Simulation summary

amorphous InGaZnO4, O atom (bonded to 1 In, 2 Ga and 1 Zn; 3.24 Å from the defect) at interstitial H (charge -1; as a hydroxyl; nearest metals Ga at 2.3 Å, Ga at 2.4 Å, Ga at 2.7 Å, Zn at 2.7 Å and Zn at 2.7 Å) | DFT-r2SCAN (remark: such values missed their lab check; a learned potential made the glass; the structure isn't a minimum in HSE06; it may ionize in a larger cell; metals trap two of the electrons, and in HSE06 such forms are almost never as stable as charge +1; includes a lasting rearrangement of the glass) | C_Q (e²qQ/h) of ¹⁷O: 1.98 MHz | EFG tensor asymmetry: 0.45